Computed values

1. ferroelectric orthorhombic hafnium(IV) oxide, tantalum-silicon pair (Ta_{Hf}–Si_{Hf}), q = +1, point group C1: PBEsol at r2SCAN's lattice (remark: the structure may be metastable in r2SCAN) interatomic distance d_Si–O from the defect Si, averaged over 4 adjacent O atoms 1.705 angstrom
2. monoclinic zirconium(IV) oxide in P21/c, silicon-lanthanum pair (Si_{Zr}–La_{Zr}), q = -1, point group C1: RPBE at r2SCAN's lattice interatomic distance d_Si–O from the defect Si, averaged over 4 adjacent O atoms 1.667 angstrom
3. wurtzite ZnO in P63mc, Na on Zn's site next to Si on Zn's site, charge +1, C1 symmetry: PBEsol at r2SCAN's lattice interatomic distance d_Si–O from the defect Si, averaged over 4 adjacent O atoms 1.670 angstrom
4. cubic Y2O3 in Ia-3, Si on Y's site next to Si on Y's site, charge +2, C1 symmetry: r2SCAN ⟨d(Si–O)⟩ over 4 neighbours of the defect's second Si atom 1.682 angstrom, mean Si–O distance (one Si of the defect pair to 4 O neighbours) 1.681 angstrom, net spin magnetic moment 0 μB
5. hexagonal La2O3 in P-3m1, F on O's site next to Si on La's site, charge +2, at a 6-fold site of O, Cs symmetry: RPBE at r2SCAN's lattice mean Si–O distance over 4 neighbors of the defect Si atom in a 70-site cell with one k-point 1.672 angstrom, minimum F-La bond distance at the defect in the 70-site cell with one k-point 2.565 angstrom